DFT results

| crystal | symmetry | functional | result |
|---|---|---|---|
| Pt₂Cu₅Zn | Pbam, orthorhombic | r²SCAN | ρ × λ (worst axis) 14.5 ×10⁻¹⁶ Ω m² |
| Au₂SnBi | Pm, monoclinic | r²SCAN | ρ × λ (worst axis) 11.6 ×10⁻¹⁶ Ω m² |
| Sc₄AuGa₃ | P4/mmm, tetragonal | r²SCAN | ρ × λ (worst axis) 42.0 ×10⁻¹⁶ Ω m² |
| LuPdAl | P6̄2m, hexagonal | r²SCAN | ρ × λ (worst axis) 17.8 ×10⁻¹⁶ Ω m² |
| La₄Ni₂Rh | Fdd2, orthorhombic | r²SCAN | ρ × λ (worst axis) 31.7 ×10⁻¹⁶ Ω m² |
| Sr₃CuGa₂ | Pnma, orthorhombic | r²SCAN | ρ × λ (worst axis) 89.0 ×10⁻¹⁶ Ω m² |
| TiAuGaAl | Pmmm, orthorhombic | r²SCAN | ρ × λ (worst axis) 13.7 ×10⁻¹⁶ Ω m² |
| Co₆GeSi | P4/mmm, tetragonal | r²SCAN | ρ × λ (worst axis) 9.57 ×10⁻¹⁶ Ω m²; degree of transport spin polarisation 62 % |
| Mn₂Ga₂Sn | C2/m, monoclinic | r²SCAN | ρ × λ (worst axis) 35.1 ×10⁻¹⁶ Ω m² |
| MoCr₇ | R3̄m, rhombohedral | r²SCAN | ρ × λ (worst axis) 49.5 ×10⁻¹⁶ Ω m² |
| Co₄AmO₈ | C2/m, monoclinic | r2SCAN+U | ρ × λ (worst axis) 145 ×10⁻¹⁶ Ω m²; degree of transport spin polarisation 98 % |
| Ca₂MgGa₆ | P3̄m1, trigonal | r²SCAN | ρ × λ (worst axis) 23.9 ×10⁻¹⁶ Ω m² |
| LiCeZr₂N₄ | Cmcm, orthorhombic | r²SCAN | ρ × λ (worst axis) 130 ×10⁻¹⁶ Ω m² |
| LaMgCuGe₂ | I4̄m2, tetragonal | r²SCAN | ρ × λ (worst axis) 27.8 ×10⁻¹⁶ Ω m² |
| 1T-chromium ditelluride | P3̄m1, trigonal | r2SCAN+rVV10 | ρ × λ (worst axis) 28.7 ×10⁻¹⁶ Ω m²; degree of transport spin polarisation 21 % |
| Y₂B₃C | Pmm2, orthorhombic | r²SCAN | ρ × λ (worst axis) 18.3 ×10⁻¹⁶ Ω m² |
| FeGe₃ | P1̄, triclinic | r²SCAN | ρ × λ (worst axis) 77.3 ×10⁻¹⁶ Ω m² |
| La₂PdCu₆Al₃ | P2/m, monoclinic | r²SCAN | ρ × λ (worst axis) 20.0 ×10⁻¹⁶ Ω m² |
| Y₂CoC | Immm, orthorhombic | r2SCAN+rVV10 | ρ × λ (worst axis) 102 ×10⁻¹⁶ Ω m² |
| La₂NiRh₂Si₃ | Amm2, orthorhombic | r²SCAN | ρ × λ (worst axis) 25.6 ×10⁻¹⁶ Ω m² |
| La₁₀Sn₃Bi₃ | P6̄2m, hexagonal | r²SCAN | ρ × λ (worst axis) 62.7 ×10⁻¹⁶ Ω m²; degree of transport spin polarisation 74 % |
| Hf₂TiIrAu₂Al₃ | Amm2, orthorhombic | r²SCAN | ρ × λ (worst axis) 47.1 ×10⁻¹⁶ Ω m² |
| CaLaCuAl₇ | P4mm, tetragonal | r²SCAN | ρ × λ (worst axis) 69.2 ×10⁻¹⁶ Ω m² |
| Pa₂Se₄Br | Ima2, orthorhombic | r2SCAN+rVV10 | ρ × λ (worst axis) 830 ×10⁻¹⁶ Ω m²; degree of transport spin polarisation 100 % |